Computed values

a bilayer of α-In2Se3 (fourfold side down) on α-In2Se3 (fourfold side up) midway between AcBbA BcCaB and AcBbA CaAbC stacking (vertical pressure P_z = 0.5 GPa, site labels in bottom-up order, uppercase anions) was studied in HSE06-D3(BJ) on r2SCAN+rVV10 geometries (remark: not checked against measurements; a layer's own planes slip at some shifts, so it may keep its form only by symmetry; sensitive to the layer spacing, which this method didn't relax), where its energy (enthalpy) relative to AcBbA BcCaB stacking equals 35.99 meV per unit cell.